First-principles data

formula	symmetry	case	method	remark	result
Au	Fm-3m, no. 225	Ti diffusion by exchange with a vacancy, on Au's site, paired with a vacancy of Au	r2SCAN	this method missed its lab check on differences between solutes; sensitive to the numerical settings	diffusion activation energy at the equilibrium vacancy concentration 1.41 eV; activation energy for diffusion with a frozen-in vacancy concentration 0.98 eV
single H atom on free-standing 1H-MoS2 (monolayer), O_S substitutional defect on the upper face	-	at the transition state for passing through	r2SCAN+rVV10	-	highest harmonic normal-mode frequency of the guest with all host atoms fixed 1659 cm^-1; 2nd highest harmonic vibrational frequency of the guest (sheet fixed) 911 cm^-1; 3rd highest guest frequency from a partial Hessian with the sheet frozen, negative if imaginary -330 cm^-1
a-InGaO (In:Ga = 1:5)	-	Ga atom (bonded to 5 O; 3.71 Å from the defect) at an O vacancy (charge +2; the missing O was bonded to 1 In and 2 Ga; nearest metals Ga at 2.5 Å, In at 2.7 Å, In at 3.4 Å, Ga at 3.6 Å and Ga at 3.7 Å)	LAK on r2SCAN geometries	such values missed their lab check; a learned potential made the glass; includes a lasting rearrangement of the glass; the sign means little, as η is near 1	⁷¹Ga C_Q 15.3 MHz
elementary step Mo(C6H6)2* → Mo(C6H6)* + C6H6* on the Si-terminated tetragonal MoSi2(112) slab bearing 6.1 Cl per nm²	-	1.65 nm² cell	r2SCAN+rVV10//rev-vdW-DF2	the same calculation in rev-vdW-DF2 missed its lab check on clean surfaces' barriers; the surface itself rearranges; includes a transfer of charge that depends on the cell, and is probably overstated; the barrier may be too high, as the path starts above the reactants' lowest state; the layer rearranges into a higher form than its reference, and a lower one may exist; the search may have missed a lower arrangement of the layer; may include a further rebuilding of the surface; only an estimate, as no saddle converged	activation energy from the adsorbed reactant 2.44 eV
gas-phase protolysis Ni(CH2CHCH2)Cp + HBr → NiCpBr + CH3CHCH2	-	-	PW6B95-D3(BJ)//ωB97X-D3(BJ)	the same calculation in ωB97M-V missed its lab check on activation energies	enthalpy of activation at 298 K (singlet pathway, from separated reactants) 55.4 kJ mol⁻¹
SnO2 in non-crystalline form	-	one H2 molecule, at one cell's lowest site, centred 2.7 Å from the nearest atom of the undisturbed glass, closest contact H to O 2.45 Å	PBE0-D3(BJ) on r2SCAN+rVV10 geometries	not checked against measurements; a learned potential made the glass; for the intact gas, which may also react with the glass	incorporation energy relative to the isolated gas species (negative if bound) -0.18 eV
reaction Rh(MeCp)(chd)* → Rh(chd)* + (MeCp)* on Rh(100)	-	chd: 1,3-cyclohexadiene	optB88-vdW//rev-vdW-DF2	the same calculation in rev-vdW-DF2 missed its lab check; an adsorbed state has a lower form, perhaps behind a barrier; the path may rise further; only an estimate, as no saddle converged	activation energy from the adsorbed reactant 0.18 eV
a-InGaO (In:Ga = 2:1)	-	O atom (bonded to 2 In and 1 Ga; 3.90 Å from the defect) at an O vacancy holding one H (charge +1; as H on metal; the missing O was bonded to 2 In and 1 Ga; nearest metals Ga at 2.0 Å, In at 2.1 Å, In at 2.2 Å, In at 3.4 Å and In at 3.6 Å)	r2SCAN	such values missed their lab check; a learned potential made the glass; includes a lasting rearrangement of the glass	C_Q(¹⁷O) 3.66 MHz; asymmetry parameter η of the electric field gradient tensor 0.80
alpha-Sb2Te3	-	Rh substituting for Sb (Rh(Sb))	DD-RSH-CAM	this method missed its lab check	sole stable charge state 0.00 e
a Ge dangling bond (backed by two Ge and one O) near the interface of Al2O3 on Ge(001)	-	0.9 Å into the Ge from interface 1, the upper (001) face of Ge against Al2O3, total charge 0, reaction: Ge• + HCl → Ge-Cl + H	RPBE	one path at one site in one model; the released atom ends up bonded, not free; not checked against measurements	initial-state energy relative to the isolated neutral dangling bond and gas-phase HCl 1.27 eV; apparent activation energy relative to the separated neutral dangling bond and gas-phase HCl 1.45 eV
hydrogen-terminated Si0.5Ge0.5 (100)-(2×1) with singly capped dimer atoms, modified by adding 4.9 × 10¹⁴ cm⁻² of HF	-	recoil ejection of SiF3 from the surface, kick along the outward normal to the group SiF3 as a whole, which has 1 Si-Ge bond to the surface and whose Si lies 1.44 Å below the highest atom, 1.22 nm² cell at 0 K, one trajectory after a recoil of 4.797 eV, the departing fragment being the kicked atoms with any ligands that hung on them, less any that have broken away	r2SCAN molecular dynamics	may be off, as the trajectory didn't conserve energy well	departing fragment's kinetic energy normal to the surface at 170.8 fs 0.44 eV; departing fragment's kinetic energy normal to the surface at 227.8 fs 0.15 eV
Si(100)-p(2×2) + 3.4 S/nm², adsorbed on the bare buckled-dimer surface	-	1.18 nm² cell	r2SCAN+rVV10	a rebuilt layer, which a real surface needn't reach	mean Bader charge per added sulfur atom bonded to 2 Si -1.22 e; mean length of the S-Si bonds formed by added S with Si coordination number 2 2.275 Å